| crystal | space group | functional | result |
|---|---|---|---|
| orthorhombic SrLaPtAu | Amm2 | DFT-r2SCAN | imaginary part of the interband dielectric function at 3 eV 12; imaginary part of the interband dielectric function at 5 eV 6.4 |
| monoclinic RbTa₂Se₄ | C2/m | r2SCAN+rVV10 | mean atomic volume 26.1 Å3/atom |
| 6R-CaSi2 | R-3m | DFT-r2SCAN | light transmittance τv of a 10 nm layer 30 %; width of the energy range where the principal components of Re ε differ in sign 0.00 eV; mean interband ε″ (800–2500 nm) 2.6 |
| tetragonal silver selenide | P4/nmm | r2SCAN+rVV10 | average Ag Bader charge 0.25 e; average Se Bader charge -0.50 e |
| tetragonal Sr₂Rh₄IrSn₃ | P-4m2 | DFT-r2SCAN | D(EF) 0.61 per eV per atom |
| Tl3Pb2TaS6 | C2/m | r2SCAN+rVV10 | ΔHf -0.75 eV per atom |
| tetragonal Hf₂Pt₂Sn | P4/mbm | DFT-r2SCAN | mean interband ε″ (800–2500 nm) 32 |
| orthorhombic Ba₂LaInO₅ | Cmc2₁ | DFT-r2SCAN | shear modulus 35.1 GPa; E 92.3 GPa; Poisson's ratio σ 0.31; density 6.39 g/cc; bulk modulus B 75.2 GPa; universal anisotropy index A^U 0.91 |